monoclinic Cu2Ga2STe3 (No. 5), -1% biaxial strain in the (001) plane / PET-MAD-S 1.6 (machine-learned potential) / lowest optical-branch frequency at the BZ center (negative for an imaginary mode): 58.75 cm⁻¹
β-HfMo2O8, +2% biaxial strain in the (001) plane / HSE06 / computed bandgap: 4.40 eV
tetragonal AlBe2CuS4 (No. 121) / r2SCAN / density: 3.006 g/cm³ / nearest-neighbor distance averaged over all atoms: 2.168 angstrom / a: 5.054 angstrom / lattice parameter c: 10.24 angstrom / average distance from the Al site to its 4 nearest neighbors: 2.252 angstrom
orthorhombic Al3GaMo4Zr4 (No. 38), -2.4% biaxial strain in the (001) plane / PBEsol / mean density of states in a window of roughly ±0.4 eV centred on EF: 0.527 states/eV per atom / mean in-plane normal stress in the tension-positive convention: -7.398 GPa
orthorhombic AgNbSe3 (No. 63) / PET-OMat-S (machine-learned potential) (remark: without LO-TO splitting) / highest phonon wavenumber at q = 0 (without LO–TO splitting): 251 cm⁻¹
tetragonal AgBaCdGe2 (No. 119) / r2SCAN / intrinsic resistivity at 300 K: 20.8 μΩ-cm
rhombohedral S7TeTi4 (No. 160) / r2SCAN / computed bandgap: 0.17 eV
AlMo7 (P4/mmm) / r2SCAN / volume: 15.5 Å³/atom